First-principles data

1. uncovered (110) face of molybdenum, surface Mo atom (bonded to 10 Mo, and to O and C of the adsorbate; 0.1 Å above the adsorbate-free surface's top heavy atom; one of 3 alike) beside intact adsorbed Mo(CO)6, 0.89 nm⁻² coverage: r²SCAN+rVV10 (remark: partly dissociated, with a bond stretched by over 18%) minimum Mo–Mo bond length 2.65 Å, maximum Mo–Mo bond length 3.30 Å, length of the Mo-O bond to the adsorbed species 2.12 Å, length of the Mo-C bond to the adsorbed species 2.28 Å